Calculated properties

Compound & Symmetry & Case & Theory & Remark & Result \\
\hline
orthorhombic CaZrO3 & Pnma & C substituting for O (3-fold site), 1 in 24 & HSE06 hybrid DFT & - & substitution energy 9.2 eV \\
InSc3Mg & Cmcm, orthorhombic & (001)-oriented surface, 7.0 Å thick film & vdW-DF-cx & - & average DOS within approximately ±0.2 eV of the Fermi level 1.323 states/eV per atom \\
Sn2Mg2GeO8 & C2/m, monoclinic & - & HSE06 hybrid DFT & - & theoretical largest energy gap near the Fermi level 4.120 eV; theoretical E_LUMO − E_HOMO 4.120 eV \\
iron monoaluminide (FeAl) & Pm-3m, cubic & iridium dopant on an iron site, 1 in every 16 substituted & rMS-RPBEl & doubtful & average DOS within approximately ±0.4 eV of the Fermi level 0.691 states/eV per atom; degree of spin polarisation around EF -39.23 %; total spin magnetic moment of the cell 8.881 Bohr magnetons; maximum site-projected spin moment 1.752 Bohr magnetons \\
AlGa2P2Sb & Cm, monoclinic & (010)-oriented surface, 4.0 Å thick film & DFT (PBEsol) & - & ionization potential 5.4 eV \\
D03 triiron aluminide & - & molybdenum dopant on an aluminum site, 1 in every 8 substituted & r2SCAN meta-GGA & doubtful & average DOS within approximately ±0.4 eV of the Fermi level 0.736 states/eV per atom; degree of spin polarisation around EF -48.67 %; total spin magnetic moment of the cell 57.93 Bohr magnetons; maximum site-projected spin moment 2.659 Bohr magnetons \\
ordered Cs0.5Rb1.5Li2SiO4 & P1, triclinic & - & r2SCAN meta-GGA & - & me* 0.47 m0 \\
In8N5As3 & P3m1, trigonal & neutral indium vacancy (site 4 of 8), 48 atoms/cell & v2-sregTM & - & average DOS within approximately ±0.4 eV of the Fermi level 0.135 states/eV per atom \\
KH8N3 & C2221, orthorhombic & carbon dopant on a nitrogen site (3-fold site), 1 in every 18 substituted & OFR2 & - & total spin magnetic moment of the cell 1 Bohr magnetons; maximum site-projected spin moment 0.492 Bohr magnetons \\
CrMo2W & F-43m, cubic & (110)-oriented surface, 4.3 Å thick film & r2SCAN meta-GGA & doubtful & mean distance to the closest neighbouring atom 2.548 angstrom; separation of the film's two opposite outermost atomic planes 2.121 angstrom; minimum nearest-neighbour distance 2.534 angstrom \\
titanium monoselenide (TiSe) & P-6m2, hexagonal & (11-20)-oriented surface, 8.4 Å thick film & r2SCAN-L & doubtful: it includes the strain energy of another functional's geometry & surface energy per unit area 1.2 J/m^2 \\
AuCu3-type Ir3U & - & (111)-oriented surface, 9.2 Å thick film & DFT (PBEsol) & - & surface energy per unit area 2.4 J/m^2 \\